Simulation summary

| Formula | Space group | Case | Theory | Remark | Calculated smallest direct gap [eV] |
|---|---|---|---|---|---|
| hexagonal YAlO3 | P63/mmc | - | HSE06@PBE | - | 5.748 |
| indium ytterbium aluminum oxide (InYbAl₂O₆) | P-3m1 | at a pressure of 10 GPa | HSE06 | 4f levels left out | 5.056 |